Calculated properties

Within DFT (PBEsol), LuNi3Ru3P4 (Pm) is found to have a density of 9.22 g/cm³ and a states at Fermi level of 0.46 per eV per atom.
Within r2SCAN+rVV10, CsPaO₃ (Fd3̄m) is found to have a density of 6.90 g/cm³, an energy above competing phases of 19 meV/atom and a cohesive energy of 6.58 eV/atom.
Heusler Pd₂HfIn was studied in DFT (r2SCAN), where its density equals 11.99 g/cm³, its energy above competing phases equals -26 meV/atom, its cohesive energy equals 4.97 eV/atom and its states at Fermi level equals 0.55 per eV per atom.
Cs₃Re₃S₄I₄ (Fm3̄m) was studied in r2SCAN+rVV10, where its density equals 5.37 g/cm³, its energy above competing phases equals -23 meV/atom and its cohesive energy equals 4.32 eV/atom.
Ra₅Cl₂F₈ (R3m) was studied in DFT (r2SCAN), where its density equals 6.54 g/cm³, its energy above competing phases equals 68 meV/atom and its cohesive energy equals 4.90 eV/atom.
Within r2SCAN+rVV10, TlOCl (Pmmn) is found to have a density of 6.78 g/cm³, an energy above competing phases of -1 meV/atom and a cohesive energy of 3.06 eV/atom.
Within r2SCAN+rVV10, SrPd (Pm3̄m) is found to have a density of 6.48 g/cm³, a cohesive energy of 3.71 eV/atom and a states at Fermi level of 0.313 per eV per atom.
BaRh (Cmcm) was studied in DFT (PBE), where its density equals 6.42 g/cm³, its cohesive energy equals 3.98 eV/atom and its states at Fermi level equals 0.74 per eV per atom.
Within r2SCAN+rVV10, CsSnI₃ (Cmcm) is found to have a density of 4.81 g/cm³, an energy above competing phases of 15 meV/atom and a cohesive energy of 2.78 eV/atom.
Within DFT (r2SCAN), LaMg₂PdSi (I4/mmm) is found to have a density of 5.08 g/cm³, an energy above competing phases of 26 meV/atom, a cohesive energy of 3.86 eV/atom and a states at Fermi level of 0.34 per eV per atom.
Within DFT (r2SCAN), TaNbC2 (P63/mmc) is found to have a density of 11.09 g/cm³, a cohesive energy of 8.09 eV/atom and a states at Fermi level of 0.174 per eV per atom.
Within r2SCAN+rVV10, LuPS₄ (P1̄) is found to have a density of 4.03 g/cm³, an energy above competing phases of -70 meV/atom and a cohesive energy of 4.57 eV/atom.
Th₂Ru₂Pb (P4/mbm) was studied in DFT (r2SCAN), where its density equals 12.72 g/cm³, its energy above competing phases equals 96 meV/atom, its cohesive energy equals 5.89 eV/atom and its states at Fermi level equals 0.68 per eV per atom.
Within DFT (r2SCAN), CsLaO₂ (P3̄m1) is found to have a density of 5.59 g/cm³, an energy above competing phases of 95 meV/atom and a cohesive energy of 5.28 eV/atom.
Within DFT (r2SCAN), RbAcMo2O8 (C2/m) is found to have a density of 4.93 g/cm³, an energy above competing phases of 54 meV/atom and a cohesive energy of 5.77 eV/atom.
Within DFT (r2SCAN), NpOsB₄ (Cmmm) is found to have a density of 12.63 g/cm³, an energy above competing phases of -38 meV/atom, a cohesive energy of 6.76 eV/atom and a states at Fermi level of 0.42 per eV per atom.